Simulation summary

| crystal | system | method | remark | result |
|---|---|---|---|---|
| clean W(110) surface | isopropoxodimethylaluminium adsorbed on a full inhibitor layer of acetic acid (bound by AcOH → C2H3O2* + ½ H2; 7.4 per nm²), 1.48 nm² surface unit cell | transition-state theory on rev-vdW-DF2//r2SCAN+rVV10 | not checked against measurements; with estimated vibrations | Arrhenius activation energy of molecular desorption (250 °C) 1.26 eV; log10 of the rate constant of molecular desorption in s⁻¹ (150 °C) 4.8; log10 of the rate constant of molecular desorption in s⁻¹ (250 °C) 7.7; log10 of the rate constant of molecular desorption in s⁻¹ (350 °C) 9.7 |
| amorphous SiO2 with 4.1 OH per nm² | MoCl5 adsorbed on a full inhibitor layer of trimethoxy(propyl)silane (bound by Si(nPr)(OMe)3 + H* → SiC5H13O2* + CH4O; 2.8 per nm²), less one molecule per cell,, 1.45 nm² cell | transition-state theory on optB88-vdW//r2SCAN+rVV10 | not checked against measurements; one patch of a glass that a learned potential made; the slab has a lower form; with estimated vibrations | Arrhenius activation energy of molecular desorption (400 °C) 1.29 eV; log10 of the rate constant of molecular desorption in s⁻¹ (250 °C) 5.5; log10 of the rate constant of molecular desorption in s⁻¹ (400 °C) 8.3; log10 of the rate constant of molecular desorption in s⁻¹ (550 °C) 10.1 |
| NH₂/NH-terminated amorphous Si₃N₄ (4.3 NH₂/nm², 4.3 NH/nm²) | MoCl5 adsorbed on a full inhibitor layer of 2,2,6,6-tetramethyl-3,5-heptanedione (enol) (bound by Hthd + NH2* → C11H19O2* + NH3; 1.7 per nm²), less one molecule per cell,, 1.16 nm² surface unit cell | transition-state theory on optB88-vdW//r2SCAN+rVV10 | not checked against measurements; one patch of a glass that a learned potential made; the adsorbed precursor is ionized, so this holds only at about one per cell; the reference layer relaxed to a lower form; the slab has a lower form; with estimated vibrations | Arrhenius activation energy of molecular desorption (400 °C) 1.18 eV; log10 of the rate constant of molecular desorption in s⁻¹ (250 °C) 5.1; log10 of the rate constant of molecular desorption in s⁻¹ (400 °C) 7.7; log10 of the rate constant of molecular desorption in s⁻¹ (550 °C) 9.3 |
| clean Ru(0001) surface | TiCl4 adsorbed on a full inhibitor layer of aniline (bound by aniline → C6H6N* + ½ H2; 1.9 per nm²), less one molecule per cell,, 1.57 nm² surface unit cell | transition-state theory on optB88-vdW//r2SCAN+rVV10 | not checked against measurements; with estimated vibrations | Arrhenius activation energy of molecular desorption (250 °C) 2.87 eV; log10 of the rate constant of molecular desorption in s⁻¹ (150 °C) -16.7; log10 of the rate constant of molecular desorption in s⁻¹ (250 °C) -10.1; log10 of the rate constant of molecular desorption in s⁻¹ (350 °C) -5.7 |
| bare TiN(100) surface | tricarbonyl(trimethylenemethane)ruthenium adsorbed on a full inhibitor layer of bis(dimethylamino)dimethylsilane (bound by SiMe2(NMe2)2 → SiC4H12N* + C2H6N*; 1.1 per nm²), 1.78 nm² surface unit cell | transition-state theory on r2SCAN+rVV10 | not checked against measurements; its electronic state is in doubt; with estimated vibrations | Arrhenius activation energy of molecular desorption (250 °C) 0.75 eV; log10 of the prefactor of molecular desorption in s⁻¹ (250 °C) 17.5; log10 of the rate constant of molecular desorption in s⁻¹ (150 °C) 8.6; log10 of the rate constant of molecular desorption in s⁻¹ (250 °C) 10.3; log10 of the rate constant of molecular desorption in s⁻¹ (350 °C) 11.4 |
| amorphous Al₂O₃ film surface with an areal OH density of 7.2/nm² | bis(ethylcyclopentadienyl)ruthenium adsorbed on a full inhibitor layer of ethanol (bound by EtOH + OH* → C2H5O* + H2O; 5.4 per nm²), 1.11 nm² surface unit cell | transition-state theory on r2SCAN+rVV10 | not checked against measurements; one patch of a glass that a learned potential made; the slab has a lower form; with estimated vibrations | Arrhenius activation energy of molecular desorption (250 °C) 0.65 eV; log10 of the prefactor of molecular desorption in s⁻¹ (250 °C) 18.2; log10 of the rate constant of molecular desorption in s⁻¹ (150 °C) 10.5; log10 of the rate constant of molecular desorption in s⁻¹ (250 °C) 12.0; log10 of the rate constant of molecular desorption in s⁻¹ (350 °C) 13.0 |
| amorphous HfO₂ film surface with an areal OH density of 6.7/nm² | butanal adsorbed, 1.19 nm² surface unit cell | transition-state theory on r2SCAN+rVV10 | not checked against measurements; one patch of a glass that a learned potential made | Arrhenius activation energy of molecular desorption (250 °C) 1.11 eV; log10 of the prefactor of molecular desorption in s⁻¹ (250 °C) 17.8; log10 of the rate constant of molecular desorption in s⁻¹ (150 °C) 4.5; log10 of the rate constant of molecular desorption in s⁻¹ (250 °C) 7.1; log10 of the rate constant of molecular desorption in s⁻¹ (350 °C) 8.8; log10 of the rate constant of molecular desorption in s⁻¹ (450 °C) 10.0 |